First-principles data

Ag$_{5}$Zn$_{2}$Ga$_{2}$ [P-1, No. 2] | DFT (r2SCAN) | plasma frequency: 6.97 eV | rms Fermi velocity: 10.5 ×10⁵ m/s | resistivity times mean free path: 11.4 ×10⁻¹⁶ Ω m² | lowest plasma frequency: 6.43 eV | highest plasma frequency: 7.66 eV | resistivity times mean free path along best axis: 9.36 ×10⁻¹⁶ Ω m²
CsTe$_{3}$Se [P-1, No. 2] | r2SCAN+rVV10 | volume: 39.1 Å³ per atom
In$_{4}$CrCl$_{7}$ [C2/m, No. 12] | r2SCAN+U+rVV10 | mean Bader charge (In): 0.85 e | mean Bader charge (Cr): 1.52 e | mean Bader charge (Cl): -0.70 e
CsPuSnSe$_{3}$ [P2$_{1}$/m, No. 11] | r2SCAN+rVV10 | nearest neighbours (Sn–Se): 2.63 Å | nearest neighbours (Pu–Se): 2.88 Å | nearest neighbours (Cs–Se): 3.59 Å
SrSb$_{2}$F$_{12}$ [P-1, No. 2] | r2SCAN+rVV10 | elastic constant (C24): -4.2 GPa | elastic constant (C25): 0.9 GPa | elastic constant (C26): 0.9 GPa | elastic constant (C34): 0.7 GPa | elastic constant (C35): -4.3 GPa | elastic constant (C36): 1.7 GPa
Cs$_{2}$VSe$_{2}$S [C2/m, No. 12] | r2SCAN+rVV10 | electron density of states mass: 3.7 m_e | effective density of conduction states at 300 K: 1.8e+20 per cm³ | distance to the next conduction band: 0.42 eV | hole mass: 5.8 m_e | hole density of states mass: 8.9 m_e | effective density of valence states at 300 K: 6.7e+20 per cm³
La$_{6}$PtSe$_{5}$ [C2/m, No. 12] | r2SCAN+rVV10 | permittivity at 633 nm (ε1): -1.0 | permittivity at 633 nm (ε2): 3.2
Zn$_{7}$Ga$_{3}$ [P-1, No. 2] | DFT (r2SCAN) | resistivity times mean free path along worst axis: 14.7 ×10⁻¹⁶ Ω m²
Y$_{2}$AgIn$_{8}$ [P4/mmm, No. 123] | DFT (r2SCAN) | unscreened plasma energy of free electrons: 4.92 eV | least unscreened plasma energy over polarisations: 4.00 eV | lowest plasmon: 11.83 eV | plasmonic quality −ε1/ε2 at 633 nm: 0.71 | sunlight absorbed by an opaque piece: 28 % | daylight through a 10 nm film: 18 %
Sn2AsP [R3m] | r2SCAN+rVV10 | energy above hull: 96 meV/atom | cohesive energy: 3.37 eV/atom | density: 4.51 g/cm³ | formation energy with spin-orbit coupling: 0.021 eV/atom
Ca2SnGe [Amm2] | DFT (r2SCAN) | interband ε2 (3 eV): 15 | interband ε2 (5 eV): 5.9
Sr$_{8}$In$_{2}$Sn [C2/m, No. 12] | DFT (r2SCAN) | calculated band gap: 0.00 eV
ZnNiPt$_{2}$O$_{6}$ [Cmmm, No. 65] | r2SCAN+U | formation energy: -1.00 eV per atom
Sc$_{2}$Pt$_{5}$Ga [Pbam, No. 55] | DFT (r2SCAN) | permittivity at 633 nm (ε1): 12 | permittivity at 633 nm (ε2): 37
YPd$_{2}$Au$_{8}$ [C2/m, No. 12] | DFT (r2SCAN) | resistivity times mean free path along worst axis: 19.8 ×10⁻¹⁶ Ω m²
LiPb2GaBr6 [R3] | r2SCAN+rVV10 | electron effective mass: 1.10 electron masses
MgNiZn [Imma, No. 74] | DFT (r2SCAN) | wavelength (dip in reflectance): 510 nm | reflectance (dip in reflectance): 48 %
CsFe$_{2}$P$_{5}$O$_{16}$ [Pc, No. 7] | r2SCAN+U | field gradient Vzz (Cs): 4.80 ×10²¹ V/m² | field gradient's asymmetry (Cs): 0.52 | quadrupole coupling size (Cs): 0.399 MHz | highest NQR line (Cs): 0.083 MHz
Y$_{4}$GeBi$_{2}$Se [P2/m, No. 10] | hybrid DFT (HSE06) | calculated band gap: 0.00 eV
LaY$_{3}$Al$_{2}$ [Pmc2$_{1}$, No. 26] | DFT (r2SCAN) | absorption of a small sphere in water (400 to 700 nm): 18 μm²/μm³ | absorption of a small sphere in water (700 to 1350 nm): 5.1 μm²/μm³
Ag$_{3}$Au$_{12}$Al [P4/mmm, No. 123] | DFT (r2SCAN) | volume: 17.2 Å³ per atom
SrY$_{2}$Se$_{3}$ [Immm, No. 71] | r2SCAN+rVV10 | electrons per atom (filled shells, Y 4d): 2.2 | electrons per atom (filled shells, Se 4p): 4.8 | band centre from the Fermi level (filled shells, Se 4p): -4.92 eV
Mg$_{3}$In$_{2}$Ga [Cmmm, No. 65] | DFT (r2SCAN) | states at the Fermi level per eV per atom of its element (In 5s): 0.10 | states at the Fermi level per eV per atom of its element (In 5p): 0.44 | states at the Fermi level per eV per atom of its element (Ga 4s): 0.094 | states at the Fermi level per eV per atom of its element (Ga 4p): 0.48
Ni$_{2}$SnAs [Pmmn, No. 59] | DFT (r2SCAN) | states at Fermi level with spin-orbit coupling: 0.62 per eV per atom